Simulation summary

| Crystal | Case | Functional | Remark | Result |
|---|---|---|---|---|
| amorphous HfO2 with 6.7 OH/nm² | reaction [C6H6N]* + HfCpCl3 → Cl* + [C6H6N]Hf(C5H5)Cl2 (HfCpCl3 = trichloro(cyclopentadienyl)hafnium) at a full inhibitor layer of aniline (bound by aniline + OH* → C6H6N* + H2O; 4.2 per nm²), 1.19 nm² cell, gas at 10 Pa | transition-state theory on r²SCAN+rVV10 | not checked against measurements; one patch of a glass that a learned potential made; with estimated vibrations | log10 k_des (k_des in s⁻¹) for the gaseous product at 250 °C 12.6; log10 of the reactive uptake coefficient at 250 °C -15.0 |
| hydroxylated m-ZrO2(-111) surface (4.5 bridging OH/nm²) | reaction [C4H10O3P]H* + Ru(EtCp)2 → [C4H10O3P]Ru(EtCp)* + EtCpH (Ru(EtCp)2 = bis(ethylcyclopentadienyl)ruthenium) at a full inhibitor layer of butylphosphonic acid (bound by BuPO3H2 + OH* → PC4H10O3* + H2O; 4.5 per nm²), 1.33 nm² cell, gas at 10 Pa | transition-state theory on ωB97M-V//r²SCAN+rVV10 | not checked against measurements; the reference layer relaxed to a lower form; with estimated vibrations | log10 k_des (k_des in s⁻¹) for the gaseous product at 250 °C 10.1 |